{"formula": "MgWRu2", "sg": "P4/mmm", "xc": "PBEsol+SOC", "density of states within about 0.2 eV of the Fermi level [states/eV per atom]": 0.392, "mean Fermi velocity [10⁵ m/s]": 4.028}
{"formula": "NiCuTe", "sg": "F-43m", "xc": "LDA", "density of states within about 0.2 eV of the Fermi level [states/eV per atom]": 0.475, "mean Fermi velocity [10⁵ m/s]": 6.449, "shear modulus (Hill average) [GPa]": 22.63, "Young's modulus (Hill average) [GPa]": 64.06, "elastic constant C11 [GPa]": 150.1, "elastic constant C12 [GPa]": 114.8}
{"formula": "MnRhPtGa", "sg": "F-43m", "xc": "AM05", "density of states within about 0.2 eV of the Fermi level [states/eV per atom]": 0.562, "mean Fermi velocity [10⁵ m/s]": 4.186, "spin polarisation near the Fermi level [%]": -16.91, "largest spin moment on one atom [μB]": 3.667}
{"formula": "ZrIr2Ga", "sg": "I4/mmm", "case": "cell parameters taken from TiIr2Ga", "xc": "HSE12s", "density of states within about 0.2 eV of the Fermi level [states/eV per atom]": 0.167, "mean Fermi velocity [10⁵ m/s]": 10.59}
{"formula": "Au4GeBi2S", "sg": "I-42m", "case": "cell parameters taken from In4GeBi2S", "xc": "r2SCAN+D3(BJ)-ATM", "density of states within about 0.2 eV of the Fermi level [states/eV per atom]": 0.670}
{"formula": "Be", "sg": "P63/mmc", "case": "+3.6% [0001]/[11-20] shear strain", "xc": "SCAN+rVV10", "density of states within about 0.2 eV of the Fermi level [states/eV per atom]": 0.064, "Drude plasma energy (mean over directions) [eV]": 5.827, "resistivity times mean free path, ρλ (mean over directions) [10⁻¹⁶ Ω m²]": 19.29, "energy relative to the unstrained cell [meV/atom]": 5.790, "shear stress [GPa]": 6.515}
{"formula": "Mo2N", "sg": "R-3m", "case": "at 2 gigapascals", "xc": "HISS", "density of states within about 0.2 eV of the Fermi level [states/eV per atom]": 0.388, "mean Fermi velocity [10⁵ m/s]": 4.935}
{"formula": "FeB-type HfSi", "xc": "PBEsol", "density of states within about 0.2 eV of the Fermi level [states/eV per atom]": 0.221}
{"formula": "V2PdCuS4", "sg": "P-3m1", "xc": "TM", "density of states within about 0.2 eV of the Fermi level [states/eV per atom]": 0.408}
{"formula": "Ag3BiSe4", "sg": "P-43m", "xc": "PBEsol", "density of states within about 0.2 eV of the Fermi level [states/eV per atom]": 0.614, "shear modulus (Hill average) [GPa]": 8.22, "Young's modulus (Hill average) [GPa]": 23.48, "elastic constant C11 [GPa]": 60.66, "elastic constant C12 [GPa]": 51.72, "elastic constant C44 [GPa]": 12.35}
{"formula": "Nb2Al", "sg": "I4/mcm", "xc": "mBEEF", "density of states within about 0.2 eV of the Fermi level [states/eV per atom]": 0.648}
{"formula": "CaZn3Al", "sg": "I4mm", "xc": "LDA", "density of states within about 0.2 eV of the Fermi level [states/eV per atom]": 0.428}
{"formula": "SiGeSb", "sg": "P-3m1", "xc": "r2SCAN+SOC", "density of states within about 0.2 eV of the Fermi level [states/eV per atom]": 0.013}
{"formula": "NbNiCuAl", "sg": "F-43m", "xc": "r2SCAN-L", "density of states within about 0.2 eV of the Fermi level [states/eV per atom]": 0.570, "mean Fermi velocity [10⁵ m/s]": 3.714}
{"formula": "Hf2CO", "sg": "I41/amd", "xc": "HSE06", "density of states within about 0.2 eV of the Fermi level [states/eV per atom]": 0.258}
{"formula": "α-Sr2CrO4", "sg": "I4/mmm", "xc": "LDA", "density of states within about 0.2 eV of the Fermi level [states/eV per atom]": 0.373, "spin polarisation near the Fermi level [%]": 87.34, "largest spin moment on one atom [μB]": 1.563}
{"formula": "Zr3Ru", "sg": "Immm", "xc": "optB86b-vdW", "density of states within about 0.2 eV of the Fermi level [states/eV per atom]": 0.996, "mean Fermi velocity [10⁵ m/s]": 3.467}
{"formula": "CaLaIr", "sg": "P3m1", "xc": "PBEsol", "density of states within about 0.2 eV of the Fermi level [states/eV per atom]": 0.436, "mean Fermi velocity [10⁵ m/s]": 3.054, "shear modulus (Hill average) [GPa]": 11.00, "Young's modulus (Hill average) [GPa]": 29.25, "elastic constant C11 [GPa]": 62.71, "elastic constant C12 [GPa]": 23.77}
{"formula": "Ta8Ir", "sg": "I4/mmm", "case": "cell parameters taken from V8Ir", "xc": "r2SCAN", "density of states within about 0.2 eV of the Fermi level [states/eV per atom]": 0.508}
{"formula": "Pt4Pb", "sg": "I4/m", "xc": "r2SCAN", "density of states within about 0.2 eV of the Fermi level [states/eV per atom]": 0.743}
{"formula": "Ni7Ag", "sg": "Fm-3m", "xc": "PBEsol", "remark": "doubtful", "density of states within about 0.2 eV of the Fermi level [states/eV per atom]": 1.518}
{"formula": "WPt2", "sg": "Immm", "case": "+3% biaxial strain in the (001) plane, other dimensions held", "xc": "PBEsol", "density of states within about 0.2 eV of the Fermi level [states/eV per atom]": 0.588, "mean Fermi velocity [10⁵ m/s]": 5.308, "energy relative to the unstrained cell [meV/atom]": 58.94, "mean in-plane stress, positive in tension [GPa]": 19.36}
{"formula": "BaIr2Co", "sg": "R3m", "xc": "PBEsol", "density of states within about 0.2 eV of the Fermi level [states/eV per atom]": 0.907, "mean Fermi velocity [10⁵ m/s]": 2.691, "spin polarisation near the Fermi level [%]": -9.47, "shear modulus (Hill average) [GPa]": 43.17, "Young's modulus (Hill average) [GPa]": 113.9, "elastic constant C11 [GPa]": 290.7}
{"formula": "Ti3Al5", "sg": "Fmm2", "xc": "r2SCAN", "density of states within about 0.2 eV of the Fermi level [states/eV per atom]": 0.869}
{"formula": "CoSi", "sg": "P63/mmc", "xc": "r2SCAN", "density of states within about 0.2 eV of the Fermi level [states/eV per atom]": 0.485, "mean Fermi velocity [10⁵ m/s]": 5.630, "energy relative to the P213 structure [meV/atom]": 275.5}
{"formula": "Sc2TeSe", "sg": "P-6m2", "case": "+3% uniaxial strain parallel to [0001]", "xc": "HSEsol", "density of states within about 0.2 eV of the Fermi level [states/eV per atom]": 0.553, "mean Fermi velocity [10⁵ m/s]": 3.558}
{"formula": "InNiSn", "sg": "F-43m", "xc": "r2SCAN+rVV10", "density of states within about 0.2 eV of the Fermi level [states/eV per atom]": 0.335, "mean Fermi velocity [10⁵ m/s]": 10.20}
{"formula": "RhIn2", "sg": "Fm-3m", "xc": "HISS", "density of states within about 0.2 eV of the Fermi level [states/eV per atom]": 0.396, "mean Fermi velocity [10⁵ m/s]": 11.33, "shear modulus (Hill average) [GPa]": 32.81, "Young's modulus (Hill average) [GPa]": 89.64, "elastic constant C11 [GPa]": 155.6, "elastic constant C12 [GPa]": 89.71}
{"formula": "IrPt2Al2", "sg": "P-3m1", "case": "at 20 gigapascals", "xc": "vdW-DF3-opt1", "density of states within about 0.2 eV of the Fermi level [states/eV per atom]": 0.218}
{"formula": "Hf4CuGeC2", "sg": "P-6m2", "xc": "r2SCAN", "remark": "doubtful: the average over energy may be far from the value at the Fermi level itself, and can even change the other way", "density of states within about 0.2 eV of the Fermi level [states/eV per atom]": 0.444}
{"formula": "TaW2Mo", "sg": "F-43m", "xc": "LAK", "density of states within about 0.2 eV of the Fermi level [states/eV per atom]": 0.394, "mean Fermi velocity [10⁵ m/s]": 7.665}
{"formula": "Cu3Te", "sg": "Pm-3m", "xc": "HISS+SOC", "density of states within about 0.2 eV of the Fermi level [states/eV per atom]": 0.110}